DFT results

clean (110) facet of rutile-structured SnO₂, ligand transfer O* + CCl4 → O-CCl3* + Cl*, which hands Cl to a top Sn atom (originally bonded to 5 O), 1.29 nm^2 surface supercell by r2SCAN+rVV10 (remark: sensitive to the slab's thickness) → zero-point correction to the adsorption energy before reaction 0.02 eV
silanol-terminated SiO₂(101) in the α-cristobalite structure, αOH = 4.9 OH/nm² (single silanols only), reaction O-Hf(NEtMe)3* + HCOOH → O-Hf(NEtMe)2(O2CH)* + HNEtMe (co-reactant's ligand exchange; following O-H* + Hf(NEtMe)4 → O-Hf(NEtMe)3* + HNEtMe; the grafted Hf is bonded to one O and one OH of the surface), periodic surface cell, 1.63 nm² by r2SCAN+rVV10 → zero-point correction to the adsorption energy before reaction 0.07 eV
Ge(100)-(2×1):OH,H with one OH and one H per dimer and the OH groups aligned along one side of the row, reaction O-H* + Hf(NEtMe)4 → O-Hf(NEtMe)3* + HNEtMe (first ligand exchange), periodic surface cell, 1.28 nm² by r2SCAN+rVV10 (remark: crowded by its periodic images) → zero-point correction to the adsorption energy before reaction 0.01 eV
β-Si3N4(0001) with 6.0 NH2 and 6.0 NH per nm², reaction Hf-N-H* + WF6 → Hf-N-WF5* + HF (next cycle's ligand exchange; following N-H* + HfCl4 → N-HfCl3* + HCl and then N-HfCl3* + NH3 → N-HfCl2(NH2)* + HCl and then N-HfCl2(NH2)* + NH3 → N-HfCl(NH2)2* + HCl and then N-HfCl(NH2)2* + NH3 → N-Hf(NH2)3* + HCl; the grafted Hf is bonded to one N and two NH2 of the surface), 1.50 nm² cell by r2SCAN+rVV10 → zero-point correction to the adsorption energy before reaction 0.10 eV
bare m-HfO₂(1̄11) surface, ligand transfer O* + COF2 → O-COF* + F*, which hands F to a top Hf atom (originally bonded to 6 O), 1.31 nm^2 surface supercell by r2SCAN+rVV10 → zero-point correction to the adsorption energy before reaction 0.04 eV, zero-point correction to the reaction energy (from the separated reactants to the product) 0.07 eV
Si₀.₅Ge₀.₅(100)-(2×1), with one Cl on each dimer atom, etch step (*Ge)(*Si)SiCl2 + Cl(g) → (*Si)SiCl3 + *Ge• (Cl• breaking the Si-Ge back bond, from the Si side; once the site has reacted with 1 Cl2), 1.22 nm^2 surface supercell by r2SCAN+rVV10 (remark: includes the strain of a crowded layer; one random arrangement of the alloy; without the halogen atom's spin-orbit coupling) → zero-point correction to the adsorption energy before reaction 0.01 eV
hydroxylated α-Al2O3(0001), with 15.3 bridging OH per nm², reaction O-H* + SiMe3(NMe2) → O-SiMe3* + HNMe2 (first ligand exchange), 1.37 nm² cell by r2SCAN+rVV10 → zero-point correction to the adsorption energy before reaction 0.00 eV, zero-point correction to the reaction energy (from the separated reactants to the separated products) 0.02 eV
adsorbate-free wurtzite ZnO(101̄0), ligand transfer O* + Hacac → O-H* + acac*, which hands acac to a top Zn atom (originally bonded to 3 O), 1.34 nm^2 surface supercell by r2SCAN+rVV10 → zero-point correction to the adsorption energy before reaction 0 eV, zero-point correction to the reaction energy (from the separated reactants to the product) 0.00 eV